Σ5 (310)[001] symmetric tilt GB in CsCl-type RuAl with Sn on Al sites, 3.55 solute atoms per nm²
functional: r²SCAN + Landauer transport
remark: this method missed its lab check on pure metals' clean boundaries; may not be converged
solute-induced increase in specific grain boundary resistance: 0.060 fΩ m²
RA product: 2.45 fΩ m²
mean electron reflectivity: 76.2 %
areal Landauer conductance: 0.3108 ×10¹⁵ S/m²

F at the Σ3 (111)[1-10] symmetric tilt grain boundary (coherent twin) in fcc Rh, substituting for Rh, 3.2 solute atoms per nm²
functional: r²SCAN + Landauer transport
remark: this method missed its lab check on pure metals' clean boundaries; may not be converged
solute-induced increase in specific grain boundary resistance: 0.228 fΩ m²
RA product: 0.301 fΩ m²
mean electron reflectivity: 40.0 %
areal Landauer conductance: 1.327 ×10¹⁵ S/m²

C interstitial at the asymmetric Σ17 (1 -5 5)/(-7 -1 1) grain boundary in bcc Mo (misorientation 61.9°), site ranked 3 of 64 from the most stable by a learned potential, 0.71 solute atoms per nm²
functional: PBEsol + Landauer transport
remark: the same calculation in r2SCAN missed its lab check on pure metals' clean boundaries
solute-induced increase in specific grain boundary resistance: -0.019 fΩ m²
RA product: 0.880 fΩ m²
mean electron reflectivity seen from the (1 -5 5) grain: 51.0 %
mean electron reflectivity seen from the (-7 -1 1) grain: 53.5 %
areal Landauer conductance: 0.5938 ×10¹⁵ S/m²

B-decorated Σ7(321)/[-111] STGB in fcc-Ir, interstitial, 3.62 solute atoms per nm²
functional: PBEsol + spin-orbit coupling + Landauer transport
remark: the same calculation in r2SCAN missed its lab check on pure metals' clean boundaries; may not be converged
solute-induced increase in specific grain boundary resistance: -0.088 fΩ m²
RA product: 0.654 fΩ m²
mean electron reflectivity: 55.6 %
areal Landauer conductance: 0.8491 ×10¹⁵ S/m²

W at the Σ5 (310)[001] symmetric tilt grain boundary of Cu (fcc), substituting for Cu, 4.95 solute atoms per nm²
functional: r²SCAN + Landauer transport
remark: this method missed its lab check on pure metals' clean boundaries; may not be converged
solute-induced increase in specific grain boundary resistance: 0.816 fΩ m²
RA product: 0.968 fΩ m²
mean electron reflectivity: 52.6 %
areal Landauer conductance: 0.5429 ×10¹⁵ S/m²

interstitially B-doped (101) twin boundary of C54-TiSi<sub>2</sub>, 2.49 solute atoms per nm², with a the shortest axis and c the longest
functional: r²SCAN + Landauer transport
remark: this method missed its lab check on pure metals' clean boundaries; the solute hardly binds there; the solute's site lies off the boundary plane; may not be converged
solute-induced increase in specific grain boundary resistance: 0.651 fΩ m²
RA product: 1.63 fΩ m²
mean electron reflectivity: 51.2 %
areal Landauer conductance: 0.3138 ×10¹⁵ S/m²

nickel incorporated on the molybdenum sublattice at the [1-10]-axis (112) symmetric tilt grain boundary of C11b-phase MoSi<sub>2</sub>, 4.89 solute atoms per nm²
functional: PBEsol + Landauer transport
remark: the same calculation in r2SCAN missed its lab check on pure metals' clean boundaries; the solute changed the boundary's structure; may not be converged; sensitive to the cell, as the crystal has few channels
solute-induced increase in specific grain boundary resistance: 29.2 fΩ m²
RA product: 42.9 fΩ m²
mean electron reflectivity: 86.1 %
areal Landauer conductance: 0.02008 ×10¹⁵ S/m²

Zn at the (10-13)[1-210] symmetric tilt grain boundary in hcp Ru, substituting for Ru, 4.5 solute atoms per nm²
functional: r²SCAN + Landauer transport
remark: this method missed its lab check on pure metals' clean boundaries; may not be converged
solute-induced increase in specific grain boundary resistance: 0.244 fΩ m²
RA product: 0.562 fΩ m²
mean electron reflectivity: 49.7 %
areal Landauer conductance: 0.8846 ×10¹⁵ S/m²

S substituting for Al at the Σ3 (111)[1-10] symmetric tilt grain boundary in CsCl-type NiAl, 1.76 solute atoms per nm²
functional: PBEsol + Landauer transport
remark: the same calculation in r2SCAN missed its lab check on pure metals' clean boundaries; may not be converged
solute-induced increase in specific grain boundary resistance: 0.191 fΩ m²
RA product: 0.870 fΩ m²
mean electron reflectivity: 48.5 %
areal Landauer conductance: 0.5579 ×10¹⁵ S/m²

C substituting for Si at the Σ5 (310)[001] symmetric tilt grain boundary in fluorite CoSi2, 1.12 solute atoms per nm²
functional: r²SCAN + Landauer transport
remark: this method missed its lab check on pure metals' clean boundaries; a lower structure may exist; may not be converged
solute-induced increase in specific grain boundary resistance: 0.45 fΩ m²
RA product: 2.81 fΩ m²
mean electron reflectivity: 69.1 %
areal Landauer conductance: 0.2462 ×10¹⁵ S/m²

substitutional P (Si site) at the (110) twin boundary of NiSi in the MnP structure, 2.94 solute atoms per nm²
functional: r²SCAN + Landauer transport
remark: this method missed its lab check on pure metals' clean boundaries; may not be converged
solute-induced increase in specific grain boundary resistance: 0.060 fΩ m²
RA product: 1.23 fΩ m²
mean electron reflectivity: 42.7 %
areal Landauer conductance: 0.3465 ×10¹⁵ S/m²

interstitial C at the Σ5 (210)[001] symmetric tilt grain boundary in L12 Al3Sc, 2.68 solute atoms per nm²
functional: LAK + Landauer transport
remark: the same calculation in r2SCAN missed its lab check on pure metals' clean boundaries
solute-induced increase in specific grain boundary resistance: 0.91 fΩ m²
RA product: 2.48 fΩ m²
mean electron reflectivity: 58.8 %
areal Landauer conductance: 0.2369 ×10¹⁵ S/m²